compound  theory  log₁₀ of the free-hole density nh in cm⁻³  supersaturation expressed as a chemical potential difference [eV]
4H-SiC grown at T = 2200 °C with anion share 1 and doped with Al to 10^20.45 cm^-3  HSE06 defect energies in mass action  19.65  0.151